## trigonal K2ZrAs2O6 (P-3m1)
HSE06 hybrid DFT results
computed energy gap: 4.7 eV

## monoclinic CuMnScSe3 (P21/m)
HSE06 hybrid DFT results
computed energy gap: 1.2 eV

## orthorhombic RbCeZnTe3 (Cmcm)
HSE06 hybrid DFT results
computed energy gap: 2.3 eV

## monoclinic KThO(AsO4) (C2/c)
HSE06 hybrid DFT results
computed energy gap: 4.6 eV

## monoclinic Ca4Se3S (P2/c)
HSE06 hybrid DFT results
computed energy gap: 3.0 eV

## rhombohedral NdCdPO (R-3m)
r2SCAN meta-GGA results
remark: 4f levels left out
computed energy gap: 1.5 eV

## orthorhombic NH4Li2Be2F7 (Pnma)
HSE06 hybrid DFT results
computed energy gap: 9.6 eV

## cubic Ru2MnSb (Fm-3m)
HSE06 hybrid DFT results
computed energy gap: 0.0 eV